Computed values

Within r2SCAN, Heusler Co<sub>2</sub>MnSb is found to have a calculated bandgap energy of 0.00 eV.
NiV<sub>2</sub>Se<sub>4</sub> (C2/m) (double counting: fixed, kelvin: 600) was studied in PBEsol+DMFT at 600 K with a fixed double counting, paramagnetic, where its band gap of the paramagnetic state from DMFT equals 0.0 eV, its DMFT mass renormalization equals 2.8, its coefficient of the T-linear electronic heat capacity per formula unit in DMFT equals 53.9 mJ/(mol K²), its maximum persistent local magnetic moment along one axis in the paramagnetic state (DMFT) equals 1.5 Bohr magnetons and its largest equal-time local moment ⟨m_z²⟩^(1/2) from dynamical mean-field theory (DMFT) equals 2.29 Bohr magnetons.
CoH (Fm-3m) was studied in PBE, where its atomic volume equals 6.3 Å³/atom.
Within r2SCAN, A-site-ordered spinel CuGaCr<sub>4</sub>S<sub>8</sub> is found to have a magnetic moment per atom of 0.00 μB per atom.
Within r2SCAN, ThAu<sub>2</sub>Al<sub>2</sub> (P4/nmm) is found to have an atomic volume of 20.1 Å³/atom.
Within r2SCAN+D3, graphite (carbon) (P6<sub>3</sub>/mmc) is found to have a magnetic moment per atom of 0.00 μB per atom.
Within PBE, CuGaF<sub>6</sub> (R-3) is found to have a maximum local magnetic moment of 1.11 Bohr magnetons, a μ_0M_s of 0.00 T and an energy change from FM to the most stable non-FM ordering of -4 meV per magnetic atom.
Within r2SCAN, MgAu<sub>2</sub>S<sub>2</sub> (I-42d) is found to have a theoretical density of 6.98 g/cm^3 and a cohesive energy of 3.53 eV per atom.
Sc<sub>2</sub>MgGe<sub>2</sub> (P4/mbm) was studied in PBEsol, where its theoretical density equals 4.57 g/cm^3 and its DOS at the Fermi level equals 0.34 per eV per atom.
Cs<sub>2</sub>GaSbBr<sub>6</sub> (Fm-3m) was studied in rev-vdW-DF2, where its E<sub>form</sub> equals -1.17 eV per atom.
Within HSEsol, mixed-valence perovskite CsAuBr3 is found to have an atomic volume of 34.0 Å³/atom.
Within HSEsol, RbK2Cd3Sb3 (R32) is found to have a calculated smallest valence-to-conduction band separation at the same k-point of 0.75 eV, a theoretical density of 4.53 g/cm^3 and an energy relative to competing phases of 41 meV atom⁻¹.
AcThPSe<sub>3</sub> (P2<sub>1</sub>/m) was studied in r2SCAN+rVV10, where its G-modulus equals 43 GPa and its modulus of elasticity in tension equals 108 GPa.
manganese monoxide (P3) was studied in r2SCAN+U, where its theoretical density equals 4.44 g/cm^3 and its energy relative to competing phases equals 57 meV atom⁻¹. In the lab, MnO (Fm-3m) shows a density of 5.39 g/cm³ (single crystal, 298 K).
Within r2SCAN, LiGdAu<sub>2</sub>P<sub>2</sub> (P-3m1) is found to have an E<sub>form</sub> of -0.82 eV per atom.
Ni2CuZn (P4/mmm) was studied in r2SCAN, where its theoretical density equals 9.13 g/cm^3, its energy relative to competing phases equals 36 meV atom⁻¹, its cohesive energy equals 3.76 eV per atom and its DOS at the Fermi level equals 0.25 per eV per atom.
K<sub>3</sub>FeIF<sub>5</sub> (P4/m) was studied in r2SCAN+U, where its atomic volume equals 21.9 Å³/atom.
Within r2SCAN+U, Ag<sub>2</sub>RuVO<sub>6</sub> (R-3) is found to have a maximum local magnetic moment of 1.35 Bohr magnetons, a μ_0M_s of 0.00 T and an energy change from FM to the most stable non-FM ordering of -101 meV per magnetic atom.
double perovskite Sr<sub>2</sub>MgReO<sub>6</sub> was studied in r2SCAN, where its calculated bandgap energy equals 0.00 eV.
V<sub>2</sub>MoO<sub>8</sub> (P1) was studied in r2SCAN+rVV10, where its E<sub>form</sub> equals -2.29 eV per atom.
Ag<sub>2</sub>Zr<sub>5</sub>Se<sub>11</sub> (C2/m) was studied in r2SCAN+rVV10, where its theoretical density equals 5.77 g/cm^3, its energy relative to competing phases equals 39 meV atom⁻¹ and its cohesive energy equals 4.96 eV per atom.
Within r2SCAN, PtAu2Zn2 (I4/mmm) (no spin) is found to have an E<sub>form</sub> of -0.36 eV per atom.
Within HSE06, ordered Na<sub>0.5</sub>Li<sub>0.5</sub>BO<sub>2</sub> (P2<sub>1</sub>/c) is found to have a calculated smallest valence-to-conduction band separation at the same k-point of 7.12 eV.
Within r2SCAN+U, nickel tantalate (P2<sub>1</sub>/c) (remark: the magnetic order is undecided) is found to have a magnetic moment per atom of 0.22 μB per atom.
Gd2OS2 (P21/c) was studied in PBE, where its E<sub>form</sub> equals -2.61 eV per atom.
Within r2SCAN+rVV10, LiVI<sub>3</sub> (R3c) is found to have a theoretical density of 4.97 g/cm^3, an energy relative to competing phases of 60 meV atom⁻¹ and a cohesive energy of 3.18 eV per atom.
KFeAsO<sub>4</sub> (R-3) was studied in r2SCAN+U, where its theoretical density equals 3.61 g/cm^3.
CsBeTaO<sub>4</sub> (F-43m) was studied in r2SCAN, where its E<sub>form</sub> equals -2.84 eV per atom.
Within r2SCAN, LiOsWO6 (P-31c) is found to have an E<sub>form</sub> of -1.84 eV per atom.
Sc<sub>2</sub>Si<sub>3</sub> (Pmma) (treated as non-magnetic) was studied in r2SCAN, where its E<sub>form</sub> equals -0.62 eV per atom.
Within r2SCAN+rVV10, K<sub>3</sub>TaS<sub>4</sub> (P-43m) is found to have an E<sub>form</sub> of -1.33 eV per atom.
KNi<sub>2</sub>Ge<sub>2</sub> (I4/mmm) (treated as non-magnetic) was studied in r2SCAN+rVV10, where its theoretical density equals 5.10 g/cm^3, its cohesive energy equals 3.93 eV per atom and its DOS at the Fermi level equals 0.536 per eV per atom.